DFT results

Formula & Symmetry & measured & Method & E_f [eV/atom] \\
\hline
Re₃Te₈Cl₃ & P2₁2₁2, No. 18 & - & r2SCAN+rVV10 & -0.36 \\
YCoSi₃ & Cmmm, No. 65 & - & r2SCAN & -0.62 \\
MgGaSb & Pnma, No. 62 & - & r2SCAN & -0.15 \\
Cu₂Fe₅(PO₄)₆ & P1̄, No. 2 & - & r2SCAN+U & -2.11 \\
Ca₃Ni₃Ge & Cmcm, No. 63 & - & r2SCAN & -0.28 \\
SrPt₂S₃ & P4₁2₁2, No. 92 & - & r2SCAN & -1.10 \\
Rb₃PuV₂O₈ & P3̄m1, No. 164 & - & r2SCAN & -2.71 \\
Sn₃TeS₈ & R3̄m, No. 166 & - & r2SCAN+rVV10 & -0.36 \\
C14H8Li2O4 & P21/c & - & r2SCAN+rVV10 & -0.48 \\
BaSrCu3AmO7 & Pmm2 & - & r2SCAN+U & -2.01 \\
Ti5TaIr6 & Immm & - & r2SCAN & -0.92 \\
Sr₂PtInO₆ & Fm3̄m, No. 225 & - & r2SCAN & -1.91 \\
SrSn₃Br₈ & R3̄m, No. 166 & - & r2SCAN+rVV10 & -1.18 \\
C₁₂H₉CdCl₂N₃ & P1̄, No. 2 & - & r2SCAN+rVV10 & -0.18 \\
Sr2LaIn & P4mm & - & r2SCAN & -0.27 \\
Li₂V₃Si₃O₁₀ & C2/c, No. 15 & - & r2SCAN+U & -2.67 \\
Rb3AuH4 & Pmmn & - & r2SCAN & -0.25 \\
La₄B₂CI₅ & C2/m, No. 12 & - & r2SCAN+rVV10 & -1.34 \\
Sr2RhSi & Amm2 & - & r2SCAN & -0.55 \\
Cu₂ZrF₈ & I222, No. 23 & - & r2SCAN+U & -2.83 \\
CaC₂O₄·H₂O & P2₁/c, No. 14 & - & r2SCAN+rVV10 & -1.74 \\
CoNi₅ & Cmmm, No. 65 & - & r2SCAN & 0.00 \\
Zr₃ZnC & Cmcm, No. 63 & - & r2SCAN & -0.59 \\
Rb2AgSbS4 & P21/c & - & r2SCAN+rVV10 & -0.79 \\
Rb₃NiO₃ & C2/m, No. 12 & - & r2SCAN+U & -1.28 \\
ZnMoO4 & C2/m & ZnMoO4 (P-1): formation enthalpy = -1139.7 kJ/mol, or -1.9687 eV/atom & r2SCAN & -1.97 \\
Cu5Au6Ga & P2/m & - & r2SCAN & -0.07 \\
La2IrCuAs2O2 & P-4m2 & - & r2SCAN & -1.96 \\
Ba₂Sr₅Bi₃O₂ & I4/mmm, No. 139 & - & r2SCAN+rVV10 & -1.77 \\
CdMnCl₄ & R3̄m, No. 166 & - & r2SCAN+U+rVV10 & -1.49 \\
LaY₂S₄ & Cmcm, No. 63 & - & r2SCAN & -2.44 \\
K₂NdTbSe₄ & P2/m, No. 10 & - & r2SCAN+rVV10 & -2.04 \\